{"formula": "1T-SnSe2", "sg": "P-3m1", "xc": "optB88-vdW", "lowest optical-branch frequency at the BZ center (negative for an imaginary mode) [cm^-1]": 117.3}
{"formula": "ordered Ta1.5Nb0.5O5", "sg": "Amm2", "case": "-1.6% biaxial strain in the (001) plane", "xc": "GGA-PBEsol", "energy relative to the unstrained structure [meV per atom]": 4.950, "mean in-plane stress σ_∥ (positive = tensile) [GPa]": -2.640}